{"formula": "AlGaSr2Se5", "sg": "Cmc21", "case": "N dopant on a Se site (N_Se), Wyckoff position 4a at (0, 0.31, 0.29), chemical potentials most favourable to the defect", "xc": "r2SCAN+rVV10 with HSE06 band edges", "defect formation energy ΔHD,q (q = +3, EF = EV) [eV]": 2.35, "defect formation energy ΔHD,q (q = +2, EF = EV) [eV]": 2.14, "defect formation energy ΔHD,q (q = +1, EF = EV) [eV]": 2.19, "defect formation energy ΔHD,q (q = 0, EF = EV) [eV]": 2.85, "defect formation energy ΔHD,q (q = -1, EF = EV) [eV]": 3.75}
{"formula": "wurtzite InN", "sg": "P63mc", "case": "Mg dopant on an In site (Mg_In), in equilibrium with the competing phases the host would decompose into", "xc": "r2SCAN with HSE06 band edges", "defect formation energy ΔHD,q (q = 0, EF = EV) [eV]": 1.79, "defect formation energy ΔHD,q (q = -1, EF = EV) [eV]": 1.83}
{"formula": "MgGeTeO6", "sg": "P-31c", "case": "H interstitial (H_i), in equilibrium with the competing phases the host would decompose into", "xc": "r2SCAN with HSE06 band edges", "remark": "further charges may be stable", "defect formation energy ΔHD,q (q = +1, EF = EV) [eV]": -2.24, "defect formation energy ΔHD,q (q = -1, EF = EV) [eV]": 6.27}
{"formula": "Ga2ZnS4", "sg": "P-42m", "case": "Zn-on-Ga antisite (Zn_Ga), growth conditions giving the lowest defect formation energy", "xc": "r2SCAN with HSE06 band edges", "remark": "further charges may be stable", "defect formation energy ΔHD,q (q = 0, EF = EV) [eV]": 1.22, "defect formation energy ΔHD,q (q = -1, EF = EV) [eV]": 1.95}
{"formula": "2H-SiC", "sg": "P63mc", "case": "Si vacancy (V_Si), growth conditions giving the lowest defect formation energy", "xc": "r2SCAN with HSE06 band edges", "defect formation energy ΔHD,q (q = +2, EF = EV) [eV]": 3.48, "defect formation energy ΔHD,q (q = +1, EF = EV) [eV]": 4.80, "defect formation energy ΔHD,q (q = 0, EF = EV) [eV]": 7.03, "defect formation energy ΔHD,q (q = -1, EF = EV) [eV]": 8.25, "defect formation energy ΔHD,q (q = -2, EF = EV) [eV]": 10.71, "defect formation energy ΔHD,q (q = -3, EF = EV) [eV]": 13.47}
{"formula": "Cd4TeSe3", "sg": "R3m", "case": "Se vacancy (V_Se), Wyckoff position 3a at (0, 0, 0.56), chemical potentials most favourable to the defect", "xc": "r2SCAN+rVV10 with HSE06 band edges", "remark": "further charges may be stable", "defect formation energy ΔHD,q (q = +2, EF = EV) [eV]": 0.65, "defect formation energy ΔHD,q (q = 0, EF = EV) [eV]": 1.58, "defect formation energy ΔHD,q (q = -1, EF = EV) [eV]": 2.91, "defect formation energy ΔHD,q (q = -2, EF = EV) [eV]": 4.18}
{"formula": "chalcopyrite BeSiAs2", "sg": "I-42d", "case": "As on Si's site, in the growth that favours it most", "xc": "r2SCAN with HSE06 band edges", "defect formation energy ΔHD,q (q = +1, EF = EV) [eV]": -0.01, "defect formation energy ΔHD,q (q = 0, EF = EV) [eV]": 1.05, "defect formation energy ΔHD,q (q = -1, EF = EV) [eV]": 2.56}
{"formula": "Dy2O3", "sg": "Ia-3", "case": "interstitial Na, in the growth that favours it most", "xc": "r2SCAN with HSE06 band edges", "defect formation energy ΔHD,q (q = +1, EF = EV) [eV]": -2.28}